* Ir1 La4 O7 (space group C2/m, monoclinic): GGA-PBEsol volume 15.1 Å³/atom
* Ca2 N1 P1 Sr1 (space group P4/mmm, tetragonal): HSE calculated band gap 1.17 eV
* Ag1 Co2 Cu1 (space group P4mm, tetragonal): PBEsol+DMFT largest lasting moment of a d shell in the paramagnet 1.041 μB, largest instantaneous moment of a d shell 1.671 μB, mass enhancement of the quasiparticles 2.952
* Pb4 S1 Se2 Te1 (space group F222, orthorhombic): HSE calculated band gap 0.60 eV
* Ag2SnBiTe4 (space group Cmmm): GGA-PBEsol density of states within about 0.4 eV of the Fermi level 0.439 states/eV per atom, energy relative to the P2/m order 79.99 meV/atom
* C1 N4 Si2 (space group Aea2, orthorhombic), -1.5% biaxial strain in the (010) plane: HSE longest distance from Si to its first shell of neighbours 1.720 Å, strain normal to the (010) plane 0.561 %
* Ag1 Au1 In4 (space group Ama2, orthorhombic): MACE-MPA-0 (machine-learned potential) volume 24.1 Å³/atom
* O8 P2 Rb1 Ta1 (space group C2/m, monoclinic): r²SCAN (remark: doubtful) electron effective mass 1.33 m_e